Calculated properties

α-cristobalite SiO<sub>2</sub> cut along the (101) plane and hydroxylated to 4.9 Q³ Si–OH groups per nm², etch step (*O)SiCl3 + HF(g) → *OH + SiCl3F(g) (HF breaking the last Si-O back bond; once the site has reacted with 2 HCl), 1.63 nm² cell / r²SCAN+rVV10 (remark: this method missed its lab check on barriers) / activation energy from the adsorbed state 1.61 eV / barrier height relative to the separated reactants 0.90 eV / energy barrier for the back reaction from the adsorbed product complex 1.27 eV
Pt [Fm-3m], S trapped at a vacancy / r²SCAN (remark: not checked against measurements; run without spin, though r2SCAN would give the crystal moments; the small cell strains the interstitial, raising its energy) / log₁₀ c<sub>v</sub> for 50% S trapping at 100 °C (c<sub>v</sub> in vacancies per host atom) -27.2 / log₁₀ c<sub>v</sub> for 50% S trapping at 400 °C (c<sub>v</sub> in vacancies per host atom) -15.6 / log₁₀ c<sub>v</sub> for 50% S trapping at 800 °C (c<sub>v</sub> in vacancies per host atom) -10.2
W atom inserted into amorphous Al<sub>3</sub>O<sub>3</sub>N, charge +4, Fermi level at mid-gap, mean over cells' lowest sites / HSE06 on r²SCAN geometries (remark: not checked against measurements; a learned potential made the glass) / solution energy relative to a free W atom -3.84 eV
aqueous conversion of [Y(NH2O)(H2O)6]²⁺ (distorted dodecahedral, singlet, ligand bound by 1 O on N and 1 amine N) to [Y(NH2OH)(OH)(H2O)5]²⁺ (capped octahedral, singlet, ligand bound by 1 O on N, protonated at amine N), balanced by liquid water; ligand, in any protonation state: hydroxylamine / r²SCAN-D4/SMD//B3LYP-D4 with no outer waters (remark: not checked against measurements) / standard Gibbs energy change at 25 °C 3.8 kJ/mol
thermal ALD of W on W(110) from WBr5, then H2, doses: 10 Pa for 2 s then 100 Pa for 10 s, with 5 s purges / a mean-field microkinetic model on r²SCAN+rVV10//rev-vdW-DF2 (worse than guessing on published processes) (remark: this model missed its lab check; depends on steps whose barriers are unknown; no growth of W; that may be false, as this functional puts deposition too far uphill) / net per-cycle W growth at 100 °C 0.00 atoms/nm² / net per-cycle W growth at 200 °C 0.00 atoms/nm² / net per-cycle W growth at 300 °C 0.00 atoms/nm² / net per-cycle W growth at 400 °C 0.00 atoms/nm²
Si3N4 on the polar faces of Al0.25Ga0.75N, Al atom (bonded to 4 N at 1.80 to 1.95 Å; 3.7 Å from the defect's centre; 1.4 Å into the Al0.25Ga0.75N from the interface at the N face (000-1) of Al0.25Ga0.75N) at interstitial H (charge -1; 4.6 Å into the Al0.25Ga0.75N from the interface at the N face (000-1) of Al0.25Ga0.75N) in a stack / PBEsol ΔSCF on HSE06 geometries (remark: atoms' shifts narrowly missed their lab check; one small model of the interface; the frozen core made Al's shifts 12% off in test molecules) / E<sub>B</sub>(Al 2p) − ⟨E<sub>B</sub>⟩(Al 2p inside defect-free Al<sub>0.25</sub>Ga<sub>0.75</sub>N) -0.56 eV / initial-state component of the Al 2p binding-energy shift, referenced to the average peak position inside the pristine Al<sub>0.25</sub>Ga<sub>0.75</sub>N -0.61 eV / contribution of final-state effects to the aluminum 2p XPS peak shift from the mean position inside the Al<sub>0.25</sub>Ga<sub>0.75</sub>N without the defect 0.05 eV
H<sub>2</sub>* dissociation to 2 H* on the Ir(211) surface covered with 2.2 EtCp per nm², 1.82 nm² cell / r²SCAN+rVV10//rev-vdW-DF2 (remark: the same calculation in rev-vdW-DF2 missed its lab check on clean surfaces' barriers; any barrier to entering the layer is left out; the saddle is mainly another motion than the bond's breaking; the top lies below the separated reactants or products) / saddle-point energy with respect to the gaseous reactant -0.07 eV
amorphous ternary oxide containing gallium and zinc in a mole ratio of 1 to 2, Zn atom (bonded to 4 O at 1.92 to 2.09 Å), defect-free, quenched sample 5 / LAK on r²SCAN geometries (remark: such values missed their lab check; a learned potential made the glass) / ⁶⁷Zn quadrupolar coupling constant C_Q 17.4 MHz
AlP [F-43m], in shear on (111) along [11-2], other stresses relaxed / r²SCAN / interatomic distance of the most elongated Al-P neighbor pair at 0% applied shear strain 2.370 Å / interatomic distance of the most elongated Al-P neighbor pair at 1.4% applied shear strain 2.370 Å / interatomic distance of the most elongated Al-P neighbor pair at 3.5% applied shear strain 2.371 Å / interatomic distance of the most elongated Al-P neighbor pair at 7% applied shear strain 2.374 Å / interatomic distance of the most elongated Al-P neighbor pair at 10.5% applied shear strain 2.378 Å / interatomic distance of the most elongated Al-P neighbor pair at 14% applied shear strain 2.383 Å
amorphous In-Ga-Zn oxide (In:Ga:Zn = 1:1:2), In atom (bonded to 6 O at 2.13 to 2.39 Å), defect-free, quenched sample 8 / LAK on r²SCAN geometries (remark: such values missed their lab check, which had only other elements; a learned potential made the glass) / C_Q(¹¹⁵In) 124 MHz
rearranged form of fluorinated wurtzite ZnO(10-10), with F, recoil ejection of ZnF from the surface, kick along the outward normal to the group ZnF as a whole with ligands that it shared with its neighbours, which has 3 Zn-F, 1 Zn-O and 1 F-Zn bonds to the surface and whose Zn lies 1.34 Å below the highest atom, 1.34 nm² cell at 0 K, one trajectory after a recoil of 6.119 eV, the departing fragment being the kicked atoms with any ligands that hung on them, less any that have broken away / r²SCAN molecular dynamics (remark: may be off, as the trajectory didn't conserve energy well) / force pulling the departing fragment back at t = 15.28 fs 4.16 eV/Å / force pulling the departing fragment back at t = 32.36 fs 2.06 eV/Å / force pulling the departing fragment back at t = 53.36 fs 1.37 eV/Å / force pulling the departing fragment back at t = 74.36 fs 0.80 eV/Å / force pulling the departing fragment back at t = 104.36 fs 2.23 eV/Å / force pulling the departing fragment back at t = 146.36 fs 1.85 eV/Å
silver (Ag) [Fm-3m], tungsten diffusing by the vacancy mechanism, on Ag's site, paired with a vacancy of Ag / RPBE on r²SCAN geometries / W magnetic moment in the lowest-energy configuration 2.12 μB
polar o-Hf<sub>0.5</sub>Zr<sub>0.5</sub>O<sub>2</sub> co-doped with cation-site Sc (3.12%) and anion-site F (1.56%), stress-free, one quasi-random Zr16Hf15ScO63F cell, uniform polarization reversal with oxygen crossing the cation planes, through Pbcm / GGA-PBEsol (remark: the same calculation in r2SCAN+rVV10 missed its lab check; real films switch at far lower fields) / E<sub>c</sub>,int from the path's maximum slope, forward direction 15.7 MV/cm / intrinsic coercive field from the maximum slope of the switching path, backward 15.6 MV/cm
clean (10-10) surface of GaN, Cl atom (in Cl4Si2; bonded to Si; one of 2 alike) of reacted Si2Cl6 (split into Cl4Si2 (on Ga and N) and 2 × Cl (on Ga)), coverage 1.01 per nm² / HSE06 ΔSCF on r²SCAN+rVV10 geometries (remark: its lab check passed, but had no case like this; other products may be lower) / Cl 2p3/2 binding energy (referenced to the vacuum level of the adsorbate-free surface, calibrated to one measured line) 204.95 eV
polar orthorhombic (Pca21) HfO2 with Ti on 12.5% of the cation sites, (001) film at +2% biaxial strain, one quasi-random Hf28Ti4O64 cell, uniform polarization reversal with the polar and spacer layers swapping roles / GGA-PBEsol (remark: not checked against measurements) / switching barrier E<sub>b</sub> 0.6 meV per formula unit / E<sub>reversed</sub> − E<sub>initial</sub> (dopants fixed in place) -3.1 meV per formula unit / spontaneous polarization P<sub>s</sub> (half the switched charge along c) 40.4 μC cm⁻²
clean (10-10) surface of AlN, F atom (bonded to C; F-C 1.34 Å; one of 6 alike) of intact adsorbed octafluorocyclobutane, coverage 1.08 per nm² / HSE06 ΔSCF on r²SCAN+rVV10 geometries (remark: not checked against measurements; less sure, as electrons probably drifted into a level that the hole pulls down) / ΔBE(F 1s) vs. F bonded to C in C<sub>4</sub>F<sub>8</sub>(g) -0.50 eV
initially clean TiN(100) surface with F added to a coverage of 1.4 × 10¹⁴ cm⁻², recoil ejection of TiF from the surface, kick along the outward normal to the group TiF as a whole, which has 5 Ti-N bonds to the surface and whose Ti lies 1.83 Å below the highest atom, 0.71 nm² cell at 0 K / PBEsol on r²SCAN geometries (remark: not checked against measurements) / single-point removal energy of neutral TiF with no geometry optimization 9.27 eV
bare Au(111), ordered monolayer of the amine C10H6F17N (R-NH2 → RNH2*, R = 1H,1H,2H,2H-perfluorodecyl), 2.29 molecules per nm², 1 per cell / BEEF-vdW on rev-vdW-DF2 geometries (remark: not checked against measurements; without the herringbone reconstruction) / ΔE<sub>rxn</sub> per molecule (vs uncoated surface + gas, negative if favourable) -1.16 eV / substrate work function before coating 5.37 eV
magnesium oxide (MgO) [Fm-3m], Ti<sub>Mg</sub>-H<sub>i</sub> associate, charge 0, spin 1/2, about Cs symmetry, nucleus: Ti with 1 H at 1.62 Å and 6 O at 2.15 to 2.18 Å, part of the defect and with the most spin / r²SCAN on HSE06 geometries (remark: transition-metal guests' couplings missed their lab check; much of the isotropic part may be the PAW potential's error; the orbital term is left out, and may be large; in a test radical the isotropic part was over 25% off the all-electron value) / isotropic hyperfine parameter a for ⁴⁷Ti 27.8 MHz
α-alumina [R-3c], Ca<sub>Al</sub>-F<sub>O</sub> associate, charge +2, spin 1, about C1 symmetry, nucleus: O with 3 Al at 1.86 to 1.96 Å, 1 O at 2.13 Å and 1 Ca at 2.14 Å, 2.13 Å from the atom with the most spin, mean of 2 alike / HSE / a<sub>iso</sub>(¹⁷O) -33.4 MHz / ¹⁷O anisotropic hfi parameter (A∥ − a)/2 -36.2 MHz / nuclear quadrupole coupling constant of ¹⁷O -6.84 MHz / asymmetry parameter η 0.26 / Voronoi spin population of the atom 0.433 electrons / s-orbital spin population in the atom's PAW sphere 0.011 electrons
the aqueous cleavage of the Si-N bond of Si(NHSiH3)2F-NHSiH3 (a cluster model of silicon nitride) by acetic acid, 3 further explicit waters, etchant at 1 mol/L, associative path / r²SCAN-D4/SMD//B3LYP-D4 (remark: this method missed its lab check; ωB97M-V's Si-N barriers are far below those from measured etch rates) / Gibbs free energy barrier at 25 °C (largest rise from the reactants or any preceding minimum) 50.8 kJ/mol / log10 of the per-bond transition state theory rate in s⁻¹ at 25 °C in 1 M etchant 3.9
cobalt (Co) [P6<sub>3</sub>/mmc], freestanding 0.79 nm thick membrane with (0001) surface orientation, made, 4 atomic layers, with 9.6 Cl atoms/nm² adsorbed in an ordered layer on the top face, 300 K, current along [11-20] / GGA-PBEsol (remark: not checked against measurements; a lower magnetic state may have been missed; the adsorbed atoms are so close that they probably repel and overlap) / conductance per unit width in the ballistic limit 9.38 G₀/nm / ballistic conductance per unit cross-sectional area 0.917 ×10¹⁵ S/m² / (G<sub>bal</sub>/A)/(G<sub>bal</sub>/A)_bulk 0.822 / fraction of bulk conductivity at the same constant scattering time 0.745 / G↑/(G↑ + G↓) in the ballistic limit (↑ = majority spin) 48 % / fraction of the adsorbate-free film's ballistic conductance along the same lattice direction 0.741
H interstitial in amorphous In-Sc-O (In:Sc = 5:1), mean over sites / r²SCAN (remark: a learned potential made the glass; not checked against measurements; in r2SCAN it would probably ionise first at some sites) / min. hopping barrier (single hop), H moving among metals, charge state -1 0.82 eV
bare Ru(0001), W atom (bonded to 4 N, and to Ru of the surface) of intact adsorbed W(NtBu)2(NMe2)2, coverage 0.63 per nm² / r²SCAN ΔSCF on r²SCAN+rVV10 geometries (remark: its lab check passed, but had no case like this; partly dissociated, with a bond stretched by over 18%; its calibration, in a metal, may not carry over; at best metastable, as a reacted form is lower; less sure for a transition metal in a compound) / W 4f7/2 core-level binding energy (CLBE, Fermi-level reference, aligned to one measured peak) 32.30 eV